Simulation summary

Crystal	Space group	Theory	Volume [Å³ per atom]
Ga2CS	P3m1	PET-OMat-S (machine-learned potential)	17